Simulation summary

vacancy-ordered double perovskite Cl6Cs2Te (1 1 1) (6.0 Å thick layer) was studied in PBE0@PBE, where its computed smallest direct gap equals 4.535 eV.